Computed values

crystal	symmetry	system	method	formation energy from the elements [eV/atom]
Zr2Nb6Mn9Be2	P-6m2	-	r2SCAN	-0.1
B14Se5	Cm	-	r2SCAN+rVV10	-0.2
Mn2Pd2H	Cmce	-	r2SCAN	-0.3
Ir2OS3	P1	-	r2SCAN+rVV10	-0.6
SrCuSb2O5	P-1	-	r2SCAN	-1.5
graphane (CH)	P-3m1	-	r2SCAN	-0.1
BaCa2O3	P6_3/mmc	-	r2SCAN	-3.0
AgTaSb2S6	Pbcn	-	r2SCAN+rVV10	-0.6
Nb2MoO7	P2_1/c	-	HSE06+D3	-2.4
MnFeRu4Sn2	P4/mmm	-	r2SCAN	-0.1
Be2CON2	R-3m	-	r2SCAN+rVV10	-1.4
Pd2HfO5	R-3m	-	r2SCAN	-1.4
GeMo2O7	Cmmm	-	r2SCAN+rVV10	-1.8
ZnFeIn2Ga2O7N	Cm	-	r2SCAN+U	-1.6
Mg3Ta2N4	R-3m	-	r2SCAN	-1.1
TaN2	P-3m1	-	r2SCAN	-0.7
Ba2La2NbAs5	P-1	-	r2SCAN	-1.2
chromium(II) oxide	Cccm	-	r2SCAN+U	-1.9
WNF	P3	-	r2SCAN	-1.4
YNb2Al4	I4/mmm	-	r2SCAN	-0.5
HfO(CO3)	P2_1/c	NSP calculation	r2SCAN+rVV10	-2.5
SrNdMnRuO6	P2_1	-	r2SCAN+U	-2.5
Fe6Ta4O19	P-31m	-	HSE06	-2.2
Na4CdOF4	P4/nmm	-	r2SCAN	-2.6
Ti3Te7	P21/m	-	r2SCAN+rVV10	-0.7
LuY3Cu4Ge2Si2	Cmcm	-	r2SCAN+rVV10	-0.7
CsKSrSi4	P2_13	-	r2SCAN	-0.3
ZnInPTe	R3m	-	r2SCAN+rVV10	-0.4
Zr6MnRu3Ga2O2	Imm2	-	r2SCAN	-1.2
Ag2BiGeO5	Cc	-	r2SCAN+rVV10	-1.0
Ba2WPN5	Pm	-	r2SCAN	-1.0
Zr7B3	P21/m	-	r2SCAN	-0.4